compound, space group, expt., theory, remark, calculated Eg [eV]
Sc₂Si₃, #191, -, DFT-r2SCAN, -, 0.00
Bi₂ZnTiO₆ (bismuth zinc titanate), #146, -, DFT-HSE06, -, 4.19
Ca₂ZnSiTe, #194, -, DFT-HSE06, -, 0.27
Sc₂ZrC₄, #123, -, DFT-r2SCAN, -, 0.00
BaO (barium oxide), #129, "BaO (NaCl structure, Fm-3m): band gap = 3.98 eV (2 K, direct, at X)", DFT-r2SCAN, -, 4.12
Na₄NiPtO₄, #47, -, DFT-HSE06, -, 2.88
CsRbCdSnTe4, I222, -, DFT-HSE06, -, 1.52
NiSnSe, #198, -, HSE06 with spin-orbit coupling, -, 0.00
HgGa₂SiAs₄, #121, -, DFT-HSE06, -, 0.90
SbOF, P41, -, DFT-r2SCAN, -, 3.98
Tm15H4O15F11, P3m1, -, DFT-HSE06, 4f levels left out, 4.32
GeWO₄, #33, -, r2SCANh, -, 2.15
TiNb₂O₆, #150, -, DFT-r2SCAN, -, 0.00
Cu2S, P-3m1, Cu2S (P21/c): band gap = 1.2 eV (p-type), HSE06+D3, -, 0.00
HgSiSb2, I-42d, -, DFT-HSE06, -, 0.00
(NO)(PF₅)(PF₆), #1, -, DFT-HSE06, -, 4.87